{"formula": "W3MoSi2", "sg": "Fmm2", "case": "uniaxial strain ε = +2% along [100]", "xc": "DFT-r2SCAN", "D(E) averaged from about 0.2 eV below to about 0.2 eV above E_F [states/eV per atom]": 0.591, "energy difference ΔE with respect to the unstrained lattice [meV/atom]": 5.872, "uniaxial stress (+ tensile, − compressive) [GPa]": 6.378}